First-principles data

Formula, Symmetry, System, measured, Functional, Result
Bi1 Pd5 Zn1, "P4/mmm, tetragonal", "+3% biaxial strain in the (001) plane, other dimensions held", -, r²SCAN, ΔE vs. the undeformed cell 24.81 meV atom⁻¹; mean in-plane stress σ_∥ (positive = tensile) 7.062 GPa
K1 Na1 O4 Zn3, "Cm, monoclinic", +1.5% biaxial strain in the (001) plane, -, HSE06, "calculated direct gap E_g,dir 2.856 eV"
As3 Pd4 Sr2, "I-4m2, tetragonal", at 4 GPa, -, r²SCAN, mean atomic volume 20.1 Å³/atom
wurtzite GaAs, P63mc, +5.4% shear strain between [0001] and [1-100], -, LDA, median ħω of optical transitions 3.635 eV; ΔE vs. the undeformed cell 7.304 meV atom⁻¹; shear stress 1.952 GPa
Nb8 Ru1, "I4/mmm, tetragonal", -, -, PET-MAD-S 1.6 (machine-learned potential), Hill shear modulus 40.20 GPa; modulus of elasticity (Hill average) 109.2 GPa; elastic stiffness c11 194.1 GPa; elastic stiffness c12 92.83 GPa; elastic stiffness c13 95.11 GPa; elastic stiffness c33 206.4 GPa
Cu3 Nb1 S3 Se1, "R3m, rhombohedral", -, -, HSE06, E_form -0.73 eV/atom
F3 In1 Nb1, "Pm-3m, cubic", -, -, vdW-DF3-opt1, mean atomic volume 15.5 Å³/atom
Ag2 As2 Ba1 Ca1, "P-3m1, trigonal", -, -, GW (G0W0@HSE06), "calculated direct gap E_g,dir 0.498 eV"
Cd1 Cs2 F6 Zn1, "Fm-3m, cubic", -, -, PBEsol, density 5.734 g/cm3; ⟨d_NN⟩ 2.284 Å; cell length a 8.644 Å; ⟨d⟩ from the Cs site to its 12 NNs 3.058 Å
K3 Mg1 O12 P3 Zn2, "C2, monoclinic", -, -, PBEsol, density 2.751 g/cm3; ⟨d_NN⟩ 1.762 Å; cell length a 17.11 Å; lattice parameter b 7.657 Å; cell parameter along the c axis 5.412 Å; β (conventional cell) 108.4 °
BaPb4S5, Immm, -, -, PBEsol, "calculated direct gap E_g,dir 0.977 eV"
Ba4AsTe2I, I4/mmm, on the lattice of Ba4SbTe2I, -, LAK, CBM effective mass 0.41 m_e
Mo4VSTe9, Cm, -, -, r2SCAN+rVV10, calculated energy gap 0.00 eV
FeZn6, Fm-3m, -, -, MACE-MPA-0 (machine-learned potential), B_0 90 GPa
Ag2 Al4 Co1 Ni1, "P4mm, tetragonal", -, -, r²SCAN, B_0 132 GPa
Co3 Ni2 Pd1 Pt2, "Pmmm, orthorhombic", -, -, r2SCAN-L, density of electronic states g(E) within roughly 0.2 eV on either side of the Fermi level 1.005 states/eV per atom; spin polarization around the Fermi energy -69.05 %; maximum local spin moment 1.923 μB
Bi3 Pd8 Sb1 Sr4, "Fmm2, orthorhombic", -3% biaxial strain in the (010) plane, -, r²SCAN, calculated energy gap 0.00 eV
ZrCo2Ga Heusler alloy, -, -, -, PBEsol+SOC, density of electronic states g(E) within roughly 0.2 eV on either side of the Fermi level 0.494 states/eV per atom; maximum local spin moment 0.555 μB; largest orbital moment magnitude on any atom 0.017 μB
MnCoGe, I4mm, -, -, PBEsol, lowest optical phonon frequency at Γ (imaginary shown as negative) 195.3 cm^-1
Ag2CoSnS4, I-4, -0.5% biaxial strain in the (001) plane, -, r²SCAN, mean atomic volume 22.5 Å³/atom
Bi2 La1, "Cmce, orthorhombic", -, -, SevenNet-l3i5 (machine-learned potential), E_form -0.73 eV/atom
Cu2 Hf1 Se5 Sr2, "C2/m, monoclinic", -, -, PET-OMat-S (machine-learned potential), mean atomic volume 23.6 Å³/atom
gold, "Fm-3m, cubic", -0.75% biaxial strain in the (111) plane, "unstrained Au (fcc, Fm-3m): refractive index = 0.179 (at 1000 nm)", MVS, 589 nm reflectivity 93.05 %; n(589 nm) 0.209; k at 589 nm 3.249; n(193 nm) 1.356; k at 193 nm 1.203
Cu3AsS2Se2, Fmm2, +0.8% biaxial strain in the (100) plane, -, CHGNet 0.3.0 (machine-learned potential), ΔE vs. the undeformed cell 0.498 meV atom⁻¹; mean in-plane stress σ_∥ (positive = tensile) 0.368 GPa